First-principles data

short-circuited Rh/BaTiO₃/Rh heterostructure (tetragonal P4mm film, all layers (001)-oriented), 17 cation planes thick, ending in TiO2, fcc Rh strained to fit the film, abrupt single-domain model; spin-polarized r²SCAN+rVV10 on geometries relaxed without spin (remark: the same calculation in r2SCAN+rVV10 missed its lab check; carriers spilled into the film in r2SCAN+rVV10, so barriers and fields reflect a pinned band edge, not the interface; includes any change in the interface's bonding); ΔφBn on switching P from pointing toward the electrode to pointing away from it: 0.64 eV
β-Ga2O3 [C2/m], N on O's site next to N on O's site, charge +1, spin 1/2, on the O site with 3 Ga at a mean 1.87 Å and the O site with 3 Ga at a mean 1.87 Å, about C2h symmetry, nucleus: Ga with 6 O at 1.91 to 2.12 Å, 4.35 Å from the atom with the most spin, mean of 4 alike; r²SCAN on HSE06 geometries (remark: this charge is never the stable one; the isotropic part lacks core polarization; in a test radical the isotropic part was over 25% off the all-electron value); isotropic hyperfine parameter a(⁶⁹Ga): -3.72 MHz; anisotropic part (A∥ − a_iso)/2 of the ⁶⁹Ga hyperfine interaction: 0.16 MHz
wurtzite-type AlN(0001) capacitor with N-terminated HfN(111) electrodes at zero bias, sharp-interface monodomain model, 8 cation planes, HfN (NaCl prototype, Fm-3m) strained to the film's in-plane cell; r²SCAN+rVV10 (remark: not checked against measurements); minimum principal strain of the electrode matched to the film (tensile positive): -2.8 %; principal strain ε_max of the electrode constrained to the film lattice (negative if compressive): -2.8 %
vapor-phase conversion of WCl₅ and AlH₃ into WHCl₄ and AlH₂Cl by exchange of ligands; ωB97M-V//ωB97X-D3(BJ) (remark: not checked against measurements; strong spin-orbit coupling is left out); ΔH_rxn at 298 K: -84.2 kJ mol⁻¹; reaction free energy ΔG at 100 °C and 1 bar: -97.3 kJ mol⁻¹; reaction free energy ΔG at 200 °C and 1 bar: -100.7 kJ mol⁻¹; reaction free energy ΔG at 300 °C and 1 bar: -104.2 kJ mol⁻¹; reaction free energy ΔG at 400 °C and 1 bar: -107.5 kJ mol⁻¹